Relaxed structures from a DFT study of Zn on Mo's site in free-standing monolayer 2H-MoS2

They can include metastable forms and reference structures, such as a clean host or a free molecule. Learned potentials proposed many of the starting structures, and made any amorphous part.

A slab (Mo35S72Zn, charge -2), relaxed in rev-vdW-DF2:
108
Lattice="19.0201 0 0 -9.5101 16.4719 0 0 0 19" pbc="T T F"
S 3.157 1.824 7.945
S 6.341 1.828 7.933
S 9.512 1.827 7.933
S 12.686 1.827 7.933
S -0.003 1.95 7.923
S -1.589 4.632 7.924
S 1.593 4.622 7.927
S 4.754 4.576 7.933
S 7.926 4.574 7.934
S 11.099 4.574 7.934
S 14.271 4.572 7.934
S -3.169 7.336 7.929
S 0.001 7.347 7.927
S 3.169 7.335 7.928
S 6.339 7.322 7.933
S 9.511 7.321 7.934
S 12.683 7.32 7.933
S -4.744 10.062 7.928
S -1.582 10.071 7.928
S 1.579 10.069 7.928
S 4.742 10.06 7.928
S 7.924 10.067 7.933
S 11.097 10.067 7.932
S -6.308 12.785 7.926
S -3.154 12.802 7.927
S -0.002 12.806 7.927
S 3.148 12.798 7.927
S 6.303 12.78 7.927
S 9.509 12.827 7.945
S -7.839 15.508 7.927
S -4.716 15.543 7.926
S -1.576 15.549 7.928
S 1.572 15.548 7.929
S 4.703 15.532 7.923
S 7.819 15.499 7.921
S 15.881 1.813 7.955
Zn 19.01 0.006 9.497
Mo 4.756 2.745 9.499
Mo 7.927 2.743 9.499
Mo 11.098 2.741 9.5
Mo 14.272 2.741 9.5
Mo -1.574 2.834 9.501
Mo 1.602 2.817 9.5
Mo -3.173 5.518 9.5
Mo 0.001 5.533 9.5
Mo 3.174 5.518 9.5
Mo 6.34 5.492 9.499
Mo 9.512 5.489 9.499
Mo 12.685 5.49 9.5
Mo -4.751 8.24 9.499
Mo 1.584 8.25 9.5
Mo 4.75 8.239 9.5
Mo 7.924 8.236 9.499
Mo 11.098 8.236 9.499
Mo -1.584 8.251 9.5
Mo -6.321 10.966 9.499
Mo -3.16 10.978 9.499
Mo -0.001 10.982 9.5
Mo 3.157 10.975 9.5
Mo 6.319 10.963 9.5
Mo 9.511 10.981 9.499
Mo -7.872 13.689 9.499
Mo -4.726 13.71 9.499
Mo -1.577 13.72 9.499
Mo 1.573 13.718 9.5
Mo 4.719 13.704 9.5
Mo 7.871 13.676 9.499
Mo -6.281 16.446 9.499
Mo 6.268 16.419 9.499
Mo -3.147 16.462 9.499
Mo -0.001 16.466 9.499
Mo 3.144 16.461 9.5
S 15.881 1.813 11.045
S 3.158 1.823 11.054
S 6.341 1.828 11.066
S 9.512 1.828 11.065
S 12.686 1.827 11.066
S -0.002 1.952 11.079
S -1.59 4.633 11.077
S 1.594 4.622 11.073
S 4.755 4.576 11.066
S 7.926 4.574 11.065
S 11.098 4.574 11.065
S 14.271 4.572 11.066
S -3.17 7.337 11.071
S 0.001 7.347 11.073
S 3.169 7.335 11.071
S 6.339 7.322 11.066
S 9.511 7.321 11.065
S 12.683 7.321 11.066
S -4.744 10.062 11.07
S -1.582 10.071 11.072
S 1.579 10.07 11.072
S 4.742 10.06 11.071
S 7.925 10.067 11.066
S 11.097 10.067 11.066
S -6.308 12.785 11.072
S -3.154 12.802 11.071
S -0.003 12.806 11.071
S 3.148 12.798 11.073
S 6.304 12.78 11.072
S 9.51 12.828 11.053
S -7.84 15.508 11.07
S -4.716 15.542 11.072
S -1.576 15.549 11.07
S 1.571 15.548 11.071
S 4.704 15.532 11.076
S 7.821 15.5 11.076
